Q: What does HSE give for a 2D sheet of VBiBr6 (uniaxially strained by +2% along a shortest lattice vector)?
A: The largest atomic spin magnetic moment is 1.925 μ_B.

Task: estimate the GGA-PBEsol result for B2 AlIr (remark: doubtful).
Answer: DOS near E_F (about ±0.2 eV) 0.267 states/eV per atom

Task: estimate the GGA-PBE result for Bi2CuMg4Sb3 (Pm, No. 6).
Answer: volume per atom 30.0 Å³/atom

Task: estimate the PBE+D3(BJ) result for Bi2O2Se (bismuth oxyselenide) (I4/mmm, No. 139) (-1.5% uniaxial deformation along [001]).
Answer: strain-induced change in total energy 1.457 meV atom⁻¹ and uniaxial stress (+ tensile, − compressive) -1.657 GPa